Simulation summary

formula & space group & system & functional & repulsion U in the frontier d bands by constrained RPA [eV] & Hund's coupling J in the frontier d bands by constrained RPA [eV] & ratio U/W of the frontier d bands by constrained RPA & ratio of the cost of moving an electron between two ions to its orbitals' spread by hopping \\
\hline
VIBr$_{2}$ & P-1, No. 2 & bands: r2scan & constrained RPA (on r2SCAN's bands without spin) & 3.1 & 0.40 & 4.42 & 2.75 \\
BaCuF$_{4}$ & Cmc2$_{1}$, No. 36 & bands: r2scan & constrained RPA (on r2SCAN's bands without spin) & 7.1 & 0.65 & 3.95 & 4.05 \\